Simulation summary

formula & system & functional & remark & lattice strain along a if the cell were freed [%] & lattice strain along b if the cell were freed [%] & lattice strain normal to a and b if the cell were freed [%] & lattice strain Δa/a0 normalised by the number of dopant atoms per unit volume [Å³] & computed energy gap change attributable purely to doping-induced lattice strain [eV] \\
\hline
β-Ga2O3 (space group C2/m) doped with 1.6×10²¹ cm⁻³ Y (4.17% substitution on the Ga sublattice) & periodic array of neutral dopants, site beside 6 O, at the undoped r2SCAN lattice, site symmetry m & DFT (r2SCAN) & not checked against measurements & 0.710 & 0.910 & 0.366 & 4.18 & -0.157 \\